Simulation summary

Formula & Symmetry & Functional & Highest LO frequency of the IR-active modes [cm⁻¹] \\
\hline
V₂O₃ & P1̄, triclinic & r²SCAN+U and HSE06 & 731 \\